1. bixbyite Y$_2$O$_3$, pair made of an Al-on-Y substitution and a H interstitial defect, charge 0, spin 1/2, on the Y site with 6 O at a mean 2.28 Å, about C1 symmetry, nucleus: Y with 6 O at 2.20 to 2.46 Å, 3.97 Å from the atom with the most spin: DD-PBE0 on HSE06 geometries (remark: this charge is never the stable one; the isotropic part lacks core polarization) isotropic part of the ⁸⁹Y hyperfine tensor -16.8 MHz, axial component b of the ⁸⁹Y hyperfine tensor (where A∥ = a + 2b) -2.39 MHz